Compound  Space group  System  Theory  Result
NaSrSb  Pnma, orthorhombic  -  r2SCAN+rVV10  crystallographic density Dx 4.08 g/cc; energy relative to competing phases 7 meV atom⁻¹; cohesive energy Ec 2.98 eV atom⁻¹
Ba₂LaAg₂  C2/m, monoclinic  -  r2SCAN  magnetization M 0.00 Bohr magnetons per atom
K2Na2CdP2  R-3m  -  r2SCAN  computed energy band gap 1.02 eV
W₂Al₄Si  C2/m, monoclinic  (1 1 2̄) facet  r2SCAN  work function Φ 4.29 eV
Tl₂Sb₄Te  R3̄m, rhombohedral  -  r2SCAN+rVV10  crystallographic density Dx 7.55 g/cc; cohesive energy Ec 2.74 eV atom⁻¹; electronic density of states at the Fermi level N(EF) 0.082 per eV per atom
Ti₂Si₅  I4/mmm, tetragonal  -  r2SCAN  volume 15.6 A^3/atom
Rb₂CuVO₄  P2₁/m, monoclinic  -  r2SCAN  formation enthalpy -2.08 eV atom⁻¹
Sr₃RhO₅  Immm, orthorhombic  -  r2SCAN  formation enthalpy -2.36 eV atom⁻¹